Calculated properties

monoclinic Hf5S4Se4Te2 in Cm, substitutional Bi impurity at the Se site (site 3 of 4), 1 out of 8 by DFT-LDA -> calculated gap between the highest occupied and lowest unoccupied levels 0.000 eV
orthorhombic AlIn3P2Sb2 in Amm2, substitutional S impurity at the P site, 8.33% S doping by BEEF-vdW -> calculated gap between the highest occupied and lowest unoccupied levels 0.000 eV
NiAs-type magnesium telluride, substitutional Ge impurity at the Te site, 4.17% Ge doping by DFT (PBEsol) -> calculated gap between the highest occupied and lowest unoccupied levels 0.223 eV
MgZr3O in Pm-3m by SOGGA -> calculated gap between the highest occupied and lowest unoccupied levels 0.000 eV
monoclinic AlIn7P2Sb6 in Pm, substitutional Mg impurity at the In site (site 3 of 7), 1 out of 14 by r²SCAN+D3(BJ) -> calculated gap between the highest occupied and lowest unoccupied levels 0.000 eV
Ge3Si in R3m, neutral Ge vacancy (site 3 of 6), 72-atom cell by DFT (PBEsol) -> calculated gap between the highest occupied and lowest unoccupied levels 0.000 eV
rhombohedral HfSe8Zr3 in R-3m, neutral Zr self-interstitial, 24 atoms/cell by rVV10 -> calculated gap between the highest occupied and lowest unoccupied levels 0.000 eV
trigonal As4Ga3In in P3m1 by GAM -> calculated gap between the highest occupied and lowest unoccupied levels 0.110 eV